DFT results

Q: What does HSE06 give for tetragonal gadolinium niobate(001) (8.3 Å film)?
A: The electron affinity χ is 2.94 eV.